At the MACE-MPA-0 (machine-learned potential) level, Gd2MnCo2 in Immm (remark: without LO-TO splitting) shows a highest optical phonon frequency at Γ of 202 cm^-1.

According to DFT (PBEsol), Ag5Pd in P-62m has an electronic density of states near the Fermi level (within about 0.2 eV) of 0.289 states/eV per atom.

At the MS1 level, triclinic SnAl₂Si₃O₁₁ in P1, triclinic (remark: doubtful: it includes the strain energy of another functional's geometry) shows an enthalpy of formation of -2.66 eV/atom.

At the r2SCAN meta-GGA level, hexagonal InTaS₂ in P6̄m2, hexagonal (remark: doubtful: two programs disagree under PBEsol) shows a ρ(300 K) of 44.3 μΩ-cm.

According to HISS+SOC, orthorhombic In₂Ga₂P₃Bi in Cmm2, orthorhombic has a calculated VBM–CBM gap of 0.27 eV.

At the PET-OMat-S (machine-learned potential) level, Be2SnGeAs4 in I-4 (+2% biaxial strain in the (001) plane, other dimensions held) shows a lowest zone-center optical phonon frequency (negative if imaginary) of 88.19 cm^-1.

At the PET-OMat-S (machine-learned potential) level, orthorhombic GaCuLa₂ in Pmm2, orthorhombic shows an enthalpy of formation of -0.35 eV/atom.

According to r2SCAN meta-GGA, tetragonal V₂ZrCaO₈ in I4̄m2, tetragonal has an enthalpy of formation of -3.07 eV/atom.

At the DFT (PBEsol) level, monoclinic BiMoAs in C2/m, monoclinic shows a lowest zone-center optical phonon frequency (negative if imaginary) of 53.88 cm^-1.

According to r2SCAN meta-GGA, tetragonal Al₃N₂As in I4̄m2, tetragonal (on the lattice of Al3N2P) has a lowest zone-center optical phonon frequency (negative if imaginary) of 144.2 cm^-1.

At the HSE06 hybrid DFT level, Rh2Ni3 in Immm (remark: doubtful: the cell isn't fully relaxed) shows a calculated VBM–CBM gap of 0.00 eV.

According to r2SCAN meta-GGA, MgCd2ZnO4 in Cm has a mean bond length at the Cd site for 4-fold coordination of 2.193 Å.

At the DFT-LDA level, tetragonal ordered In₀.₂₅Ga₀.₅Al₀.₂₅Sb in I4̄, tetragonal shows a volume of 29.1 A^3/atom.

According to r2SCAN meta-GGA, CsAuSe in Cmcm has an enthalpy of formation of -0.90 eV/atom.

According to PBEsol+SOC, rhombohedral Pb₂Si₃ in R3̄m, rhombohedral (on the lattice of Sn2Si3) has an electronic density of states near the Fermi level (within about 0.2 eV) of 0.096 states/eV per atom.

According to QSGW, tetragonal Al₂MgSe₄ in I4̄2m, tetragonal (+3% biaxial strain in the (001) plane) has a calculated VBM–CBM gap of 3.93 eV.

At the PBE0 level, orthorhombic MgCa₃AsSe₂Cl in Immm, orthorhombic shows a G_VRH of 31.07 GPa, a Young's modulus (Voigt–Reuss–Hill average) of 76.54 GPa, a highest Γ-point phonon frequency of the simulation cell of 236.7 cm^-1, a mixing energy relative to Ca₄AsSe₂Cl and Mg₄AsSe₂Cl in the I4/mmm structure of 34.10 meV per atom, a Poisson's ratio from the Hill-averaged bulk and shear moduli of 0.232 and a longitudinal sound speed in the polycrystalline material of 5.079 km/s.

At the PET-OMat-S (machine-learned potential) level, RbIrSe2 in R3m shows a G_VRH of 29.70 GPa, a Young's modulus (Voigt–Reuss–Hill average) of 75.18 GPa, an elastic stiffness constant C11 of 115.5 GPa, an elastic stiffness constant C12 of 36.71 GPa, an elastic stiffness constant C13 of 28.99 GPa and an elastic stiffness constant C33 of 74.15 GPa.

At the HSE06 hybrid DFT level, Ti2GaN in P63/mmc (remark: doubtful: it includes the strain energy of another functional's geometry) shows an enthalpy of formation of -1.30 eV/atom.

At the HSE06 hybrid DFT level, trigonal V₃HfSi₂C₂ in P3m1, trigonal shows a volume of 12.0 A^3/atom.

According to r2SCAN meta-GGA, orthorhombic strontium peroxide in Cmcm, orthorhombic (on the lattice of CaO2) has a calculated smallest direct gap of 3.503 eV.

According to HSE06 hybrid DFT, rhombohedral GeCd₂Zn₃O₆ in R3, rhombohedral has a calculated VBM–CBM gap of 2.52 eV.

At the HSE06 hybrid DFT level, Ga4Cd in C2/m (remark: doubtful: it includes the strain energy of another functional's geometry) shows an enthalpy of formation of 0.08 eV/atom.

At the r2SCAN meta-GGA level, Nb2HfC3 in Immm shows an enthalpy of formation of -0.85 eV/atom.